{"compound": "low-density amorphous InGaZnO₄ (5.53 g/cm³)", "system": "O atom (neighbours Ga at 1.82 Å (which has 4 O), Zn at 2.02 Å (5 O), In at 2.08 Å (5 O); 2.38 Å from the defect) at an O vacancy (charge +2; the missing O was bonded to 1 In and 2 Ga; nearest metals In at 2.3 Å, Ga at 2.5 Å, Zn at 2.9 Å, Ga at 3.1 Å and Ga at 3.5 Å)", "method": "r2SCAN with half a core hole", "remark": "such values missed their lab check; a learned potential made the glass", "change in oxygen K-edge X-ray absorption onset energy from that of the same atom without the defect [eV]": -0.02, "shift of the intensity-weighted mean energy of the O K-edge absorption vs. the same atom with the defect absent [eV]": -0.13}